First-principles data

Bi-doped Σ9 (221)[1$\bar{1}$0] symmetric tilt grain boundary of fcc Cu, one solute per 0.77 nm² of boundary area
functional: r²SCAN
remark: only its sign was checked against measurements
change in Griffith work of interfacial separation per solute atom (Rice-Wang, negative if embrittling), solute kept at the site where cleavage finds it: -2.09 eV
ΔW$_{sep}$ per unit area, no solute redistribution after cleavage: -0.44 J/m^2

Sn at the Σ3 (111)[1-10] symmetric tilt grain boundary in bcc Mo, one solute atom per 0.69 nm²
functional: PBEsol
remark: only its sign in r2SCAN was checked against measurements
change in Griffith work of interfacial separation per solute atom (Rice-Wang, negative if embrittling), solute kept at the site where cleavage finds it: -1.42 eV

Ta at the (11-23)[1-100] symmetric tilt grain boundary in hcp Ru, one solute atom per 0.83 nm²
functional: RPBE
remark: only its sign in r2SCAN was checked against measurements
effect of solute on work of separation, per solute atom, Rice-Wang (positive = cohesion-enhancing, negative = embrittling), ground-state solute site on either fracture surface: 0.29 eV